Computed values

wurtzite aluminum nitride, aluminum-site sodium (Na_Al), charge +1, spin 3/2, about C3v symmetry, nucleus: Al with 4 N at 1.87 to 1.88 Å, 1.88 Å from the atom with the most spin, mean of 6 alike | DD-PBE0 on HSE06 geometries (remark: the isotropic part lacks core polarization) | ²⁷Al isotropic hyperfine coupling constant: -9.10 MHz | ²⁷Al anisotropic hyperfine constant b (A∥ = a + 2b): 0.31 MHz